DFT results

| compound | space group | method | cell volume per atom [Å3/atom] |
|---|---|---|---|
| tetragonal LiCuInAlTe4 | I-4, no. 82 | BEEF-vdW | 31.3 |